Computed values

Task: estimate the HSE06@PBE result for Zn2CdMgSe4 in No. 6.
Answer: calculated lowest direct bandgap 1.974 eV

Q: What does PBE+D2 give for Sc2MgSiO6 in No. 187 (remark: doubtful: it includes the strain energy of another functional's geometry)?
A: The E_form is -2.97 eV/atom.

Task: estimate the GFN1-xTB (tight binding) result for zinc-blende AlAs in F-43m (-3% uniaxial strain along [111], other dimensions held).
Answer: energy difference ΔE with respect to the unstrained lattice 7.367 meV atom⁻¹ and σ_uniaxial (tensile > 0) -3.703 GPa

Task: estimate the GGA-PBE result for Ir (iridium) in No. 194.
Answer: calculated bandgap energy 0.00 eV
Experiment gives Ir (phase not stated) a band gap of 0 eV (metallic, no gap).

Q: What does AM05 give for Y2OTe2 in No. 187 (+1% axial strain in the [0001] direction)?
A: The energy difference ΔE with respect to the unstrained lattice is 1.313 meV atom⁻¹ and the σ_uniaxial (tensile > 0) is 1.615 GPa.

Task: estimate the r²SCAN result for NaGe5 in No. 113.
Answer: density of states within about 0.4 eV of the Fermi energy 0.174 states/eV per atom

Q: What does mBJ give for SnPbBa2O6 in No. 225 (remark: doubtful)?
A: The hole conductivity effective mass (directional harmonic mean) is 0.644 m₀.

Task: estimate the PET-OMat-S+D3(BJ) (machine-learned potential) result for AlP (aluminum phosphide) in No. 166 (cell parameters taken from GaP).
Answer: C44 34.97 GPa, Poisson's ratio νH in the Hill approximation 0.292, isotropic aggregate VP 7.719 km s⁻¹, polycrystalline transverse sound velocity 4.181 km s⁻¹ and Debye temperature from elastic constants 509.0 K
In the lab, unstrained AlP (F-43m) shows a Debye temperature of 687 K (300 K).

Q: What does SCAN give for CuBa2Te3 in No. 174 (remark: doubtful: it includes the strain energy of another functional's geometry)?
A: The E_form is -0.92 eV/atom.

Task: estimate the MACE-MPA-0 (machine-learned potential) result for BiY4AsO4 in No. 12 (-4.5% axial strain in the [010] direction).
Answer: energy difference ΔE with respect to the unstrained lattice 10.78 meV atom⁻¹ and σ_uniaxial (tensile > 0) -3.931 GPa

Task: estimate the GGA-PBE result for perovskite thallium manganese fluoride (uniaxially strained by +2.25% along [001], zero transverse strain).
Answer: calculated bandgap energy 1.95 eV

Q: What does rev-vdW-DF2 give for a two-dimensional crystal of ReSTe?
A: The calculated bandgap energy is 0.00 eV.

Q: What does r²SCAN give for PaN in Fm-3m?
A: The E_form is -1.79 eV/atom.

Q: What does GGA-PBE give for CoFeMn in No. 107?
A: The cell volume per atom is 10.7 Å3/atom.

Q: What does DFT-LDA give for AgK5S3 in No. 189 (remark: doubtful: it includes the strain energy of another functional's geometry)?
A: The E_form is -0.88 eV/atom.

Q: What does GGA-PBE give for YScN2 in No. 156?
A: The mean electronic dielectric constant ε∞ is 7.091 and the isotropically averaged refractive index n(λ → ∞) is 2.663.

Task: estimate the GGA-PBE result for VNbTi2O8 in No. 35 (+2.4% axial strain in the [010] direction).
Answer: longest O bond length in the first coordination shell 2.129 angstrom and average Poisson strain -0.232 %

Q: What does r²SCAN give for Ga2TeSe in No. 156 (remark: doubtful: it includes the strain energy of another functional's geometry)?
A: The E_form is -0.54 eV/atom.

Q: What does DFT-LDA give for W2SeTe3 in No. 187?
A: The K0 is 57 GPa.

Task: estimate the HSE06@PBE result for PbSnO2 in P4/nmm.
Answer: calculated bandgap energy 1.28 eV

Q: What does PET-OMat-S (machine-learned potential) give for GeTaCSn in No. 25 (remark: doubtful: it relaxed to a cell whose proportions differ from the given one's by over 8%)?
A: The cell volume per atom is 20.1 Å3/atom.

Q: What does GGA-PBEsol give for cubic perovskite barium zirconate (-0.8% axial strain in the [110] direction)?
A: The crystallographic density Dx is 6.264 g/cm³, the average nearest-neighbor distance is 2.261 angstrom, the shortest Zr–neighbor distance in the first coordination shell is 2.090 angstrom, the longest Zr bond length in the first coordination shell is 2.098 angstrom and the average Poisson strain is 0.210 %.
Experimentally, unstrained BaZrO3 (cubic perovskite, Pm-3m) has a density of 6.23 g/cm³ (theoretical density).

Task: estimate the MACE-MPA-0 (machine-learned potential) result for RuNbLaKO6 in No. 216.
Answer: softest optical mode frequency at q = 0 (negative if unstable) -165.1 1/cm

Q: What does GGA-PBEsol give for ZnGaPS in R3m (-1.5% biaxial strain in the (0001) plane)?
A: The εs is 10.7.